{"compound": "wurtzite Al0.67Sc0.33N alloyed with Y at 16.7% of the cation sites", "system": "(0001) film at -1% biaxial strain, one quasi-random Al24Sc16Y8N48 cell", "method": "PBEsol", "remark": "not checked against measurements", "ε_11^S (static, ⊥ c)": 11.12, "static k value along c at fixed strain": 15.95}
{"compound": "wurtzite AlN alloyed with Lu at 33.3% of the cation sites", "system": "(0001) film at +2% biaxial strain, one quasi-random Al32Lu16N48 cell", "method": "PBEsol", "remark": "not checked against measurements", "ε_11^S (static, ⊥ c)": 10.16, "static k value along c at fixed strain": 14.49}
{"compound": "wurtzite AlN co-doped with Zn (16.7% of cation sites) and Si (16.7% of cation sites)", "system": "(0001) film at 0% biaxial strain, one quasi-random Al32Zn8Si8N48 cell", "method": "r2SCAN", "remark": "not checked against measurements", "ε_11^S (static, ⊥ c)": 8.56, "static k value along c at fixed strain": 9.73}
{"compound": "wurtzite AlN alloyed with Cr at 41.7% of the cation sites", "system": "stress-free, one quasi-random Al28Cr20N48 cell", "method": "HSE06", "remark": "an electronic state is unsure", "ε_11^S (static, ⊥ c)": 23.75, "static k value along c at fixed strain": 14.57}
{"compound": "wurtzite GaN alloyed with Dy at 16.7% of the cation sites", "system": "stress-free, one quasi-random Ga40Dy8N48 cell", "method": "LDA", "remark": "not checked against measurements", "ε_11^S (static, ⊥ c)": 10.78, "static k value along c at fixed strain": 12.60}
{"compound": "wurtzite Al0.67Sc0.33N alloyed with La at 16.7% of the cation sites", "system": "(0001) film at +3% biaxial strain, one quasi-random Al24Sc16La8N48 cell", "method": "PBEsol", "remark": "not checked against measurements", "ε_11^S (static, ⊥ c)": 14.34, "static k value along c at fixed strain": 19.99}
{"compound": "wurtzite AlN co-doped with Mg (25% of cation sites) and Ta (12.5% of cation sites)", "system": "(0001) film at -3% biaxial strain, one quasi-random Al30Mg12Ta6N48 cell", "method": "PBEsol", "remark": "not checked against measurements", "ε_11^S (static, ⊥ c)": 9.28, "static k value along c at fixed strain": 11.10}
{"compound": "wurtzite Al0.67Sc0.33N with Ca on 2.08% of the cation sites and Hf on 2.08% of the cation sites", "system": "stress-free, one quasi-random Al30Sc16HfCaN48 cell", "method": "r2SCAN+rVV10", "ε_11^S (static, ⊥ c)": 9.61, "static k value along c at fixed strain": 13.37}
{"compound": "wurtzite GaN with Sc on 50% of the cation sites", "system": "(0001) film at +1% biaxial strain, one quasi-random Ga24Sc24N48 cell", "method": "r2SCAN+rVV10", "remark": "not checked against measurements", "ε_11^S (static, ⊥ c)": 11.31, "static k value along c at fixed strain": 17.17}
{"compound": "oxygen-doped wurtzite Al0.83Sc0.17N (6.25% of the anion sites) with 2.08% compensating cation vacancies", "system": "stress-free, one quasi-random Al39Sc8N45O3 cell", "method": "r2SCAN+rVV10", "ε_11^S (static, ⊥ c)": 8.41, "static k value along c at fixed strain": 12.03}
{"compound": "wurtzite Al0.75Sc0.25N with zirconium substituted on 6.25% of cation sites and a compensating cation-vacancy concentration of 2.08% of cation sites", "system": "(0001) film at 0% biaxial strain, one quasi-random Al32Sc12Zr3N48 cell", "method": "PBEsol", "remark": "not checked against measurements", "ε_11^S (static, ⊥ c)": 10.22, "static k value along c at fixed strain": 16.32}
{"compound": "wurtzite GaN co-doped with Mg (25% of cation sites) and Sn (25% of cation sites)", "system": "stress-free, one quasi-random Ga24Mg12Sn12N48 cell", "method": "HSE06", "remark": "not checked against measurements", "ε_11^S (static, ⊥ c)": 9.89, "static k value along c at fixed strain": 11.12}
{"compound": "wurtzite GaN alloyed with Lu at 8.33% of the cation sites", "system": "(0001) film at -1% biaxial strain, one quasi-random Ga44Lu4N48 cell", "method": "LDA", "remark": "not checked against measurements", "ε_11^S (static, ⊥ c)": 9.78, "static k value along c at fixed strain": 11.05}
{"compound": "wurtzite Al0.75Sc0.25N alloyed with Ga at 16.7% of the cation sites", "system": "(0001) film at -2% biaxial strain, one quasi-random Al28Sc12Ga8N48 cell", "method": "LDA", "remark": "not checked against measurements", "ε_11^S (static, ⊥ c)": 9.47, "static k value along c at fixed strain": 11.44}
{"compound": "wurtzite GaN with Sc on 8.33% of the cation sites", "system": "(0001) film at +2% biaxial strain, one quasi-random Ga44Sc4N48 cell", "method": "LDA", "remark": "not checked against measurements", "ε_11^S (static, ⊥ c)": 10.63, "static k value along c at fixed strain": 11.83}
{"compound": "wurtzite Al0.75Sc0.25N with substitutional Be (2.08% of cations) and substitutional O (2.08% of anions)", "system": "stress-free, one quasi-random Al35Sc12BeN47O cell", "method": "PBEsol", "ε_11^S (static, ⊥ c)": 9.53, "static k value along c at fixed strain": 12.84}